Simulation summary

1. rubidium tantalum niobium oxide (Rb3TaNb2O9) [Cm]: PBEsol lattice constant a 5.734 Å, lattice constant b 5.724 Å, lattice constant c 12.15 Å, density 6.387 g/cm³, mean distance to the nearest neighbour 2.088 Å, β of the conventional cell 90.12 °
2. sodium lithium magnesium fluoride (NaLiMg2F6) [Amm2], external pressure of 10 GPa: PET-OMat-S+D3(BJ) (machine-learned potential) volume 9.4 Å³ per atom